DFT results

Within DFT (r2SCAN), SmMn2Ge2 in I4/mmm (remark: metallic, and in good metals electrons carry most of the heat) is found to have a ratio of bulk modulus to shear modulus of 1.54, a longitudinal elastic wave velocity (v_l) of 4.66 km s⁻¹, a transverse speed of sound of 2.75 km s⁻¹, an average sound velocity of 3.04 km s⁻¹, a characteristic Debye temperature Θ of 342 K and a theoretical minimum κ_L of 0.80 W m⁻¹ K⁻¹.

Within DFT (r2SCAN), Ca2LaCu2Zn2Si4 in Immm (remark: metallic, and in good metals electrons carry most of the heat) is found to have a ratio of bulk modulus to shear modulus of 1.55, a longitudinal elastic wave velocity (v_l) of 5.70 km s⁻¹, a transverse speed of sound of 3.35 km s⁻¹, an average sound velocity of 3.72 km s⁻¹, a characteristic Debye temperature Θ of 413 K and a theoretical minimum κ_L of 0.96 W m⁻¹ K⁻¹.

Y3Pd2Ag in P4/mmm was studied in DFT (r2SCAN) (remark: metallic, and in good metals electrons carry most of the heat), where its ratio of bulk modulus to shear modulus equals 2.76, its longitudinal elastic wave velocity (v_l) equals 4.20 km s⁻¹, its transverse speed of sound equals 2.08 km s⁻¹, its average sound velocity equals 2.33 km s⁻¹, its characteristic Debye temperature Θ equals 247 K and its theoretical minimum κ_L equals 0.59 W m⁻¹ K⁻¹.

BaLaAgTe3 in P21/m was studied in r2SCAN+rVV10, where its ratio of bulk modulus to shear modulus equals 1.90, its longitudinal elastic wave velocity (v_l) equals 3.16 km s⁻¹, its transverse speed of sound equals 1.75 km s⁻¹, its average sound velocity equals 1.95 km s⁻¹, its characteristic Debye temperature Θ equals 177 K and its theoretical minimum κ_L equals 0.34 W m⁻¹ K⁻¹.

Ru2RhPt in P4mm was studied in DFT (r2SCAN) (remark: metallic, and in good metals electrons carry most of the heat), where its ratio of bulk modulus to shear modulus equals 1.78, its longitudinal elastic wave velocity (v_l) equals 5.99 km s⁻¹, its transverse speed of sound equals 3.39 km s⁻¹, its average sound velocity equals 3.77 km s⁻¹, its characteristic Debye temperature Θ equals 466 K and its theoretical minimum κ_L equals 1.2 W m⁻¹ K⁻¹.

BaGaSbS4 in P21/m was studied in r2SCAN+rVV10, where its ratio of bulk modulus to shear modulus equals 2.17, its longitudinal elastic wave velocity (v_l) equals 2.86 km s⁻¹, its transverse speed of sound equals 1.53 km s⁻¹, its average sound velocity equals 1.71 km s⁻¹, its characteristic Debye temperature Θ equals 170 K and its theoretical minimum κ_L equals 0.37 W m⁻¹ K⁻¹.

Within r2SCAN+rVV10, FeNb4Te4 in Pbam (remark: metallic, and in good metals electrons carry most of the heat) is found to have a ratio of bulk modulus to shear modulus of 1.53, a longitudinal elastic wave velocity (v_l) of 2.88 km s⁻¹, a transverse speed of sound of 1.70 km s⁻¹, an average sound velocity of 1.88 km s⁻¹, a characteristic Debye temperature Θ of 189 K and a theoretical minimum κ_L of 0.40 W m⁻¹ K⁻¹.

Within DFT (r2SCAN), V2W in Fd-3m (remark: metallic, and in good metals electrons carry most of the heat) is found to have a ratio of bulk modulus to shear modulus of 2.46, a longitudinal elastic wave velocity (v_l) of 5.84 km s⁻¹, a transverse speed of sound of 3.00 km s⁻¹, an average sound velocity of 3.36 km s⁻¹, a characteristic Debye temperature Θ of 414 K and a theoretical minimum κ_L of 1.1 W m⁻¹ K⁻¹.

Within DFT (r2SCAN), Ba2Mg2CuP3 in P63/mmc is found to have a ratio of bulk modulus to shear modulus of 1.44, a longitudinal elastic wave velocity (v_l) of 5.22 km s⁻¹, a transverse speed of sound of 3.13 km s⁻¹, an average sound velocity of 3.46 km s⁻¹, a characteristic Debye temperature Θ of 355 K and a theoretical minimum κ_L of 0.76 W m⁻¹ K⁻¹.

W2Co3Ni3 in R32 was studied in DFT (r2SCAN) (remark: metallic, and in good metals electrons carry most of the heat), where its ratio of bulk modulus to shear modulus equals 3.56, its longitudinal elastic wave velocity (v_l) equals 5.14 km s⁻¹, its transverse speed of sound equals 2.32 km s⁻¹, its average sound velocity equals 2.62 km s⁻¹, its characteristic Debye temperature Θ equals 344 K and its theoretical minimum κ_L equals 1.1 W m⁻¹ K⁻¹.

Within DFT (r2SCAN), La2RuIr3Sb4 in P-4m2 (remark: metallic, and in good metals electrons carry most of the heat) is found to have a ratio of bulk modulus to shear modulus of 2.78, a longitudinal elastic wave velocity (v_l) of 4.36 km s⁻¹, a transverse speed of sound of 2.15 km s⁻¹, an average sound velocity of 2.41 km s⁻¹, a characteristic Debye temperature Θ of 257 K and a theoretical minimum κ_L of 0.62 W m⁻¹ K⁻¹.

ordered Hf0.2Ti0.8Se2 in P-3m1 was studied in r2SCAN+rVV10, where its ratio of bulk modulus to shear modulus equals 1.45, its longitudinal elastic wave velocity (v_l) equals 3.51 km s⁻¹, its transverse speed of sound equals 2.11 km s⁻¹, its average sound velocity equals 2.33 km s⁻¹, its characteristic Debye temperature Θ equals 245 K and its theoretical minimum κ_L equals 0.54 W m⁻¹ K⁻¹.